CuIn5Se8 in P-42m, -1% biaxial strain in the (001) plane | GGA-PBEsol | unit cell dimension a: 5.694 angstrom | lattice constant c: 11.55 angstrom | ρ$_{calc}$: 5.627 g/cm³ | avg. NN distance r$_{NN}$: 2.524 angstrom | minimum first-shell distance around Cu: 2.414 angstrom | longest Cu–X distance (X = first-shell neighbor): 2.414 angstrom
PbSi$_7$C$_4$Ge$_4$ in No. 156 | GGA-PBEsol | ΔE$_f$: 0.4 eV per atom
InLiO in No. 28 | rev-vdW-DF2 | ΔE$_f$: -1.3 eV per atom
ordered WReS$_{0.5}$Se$_{3.5}$ in No. 6, +1.2% [100] uniaxial strain | r2SCAN+D3(BJ) | cell volume per atom: 20 Å³ per atom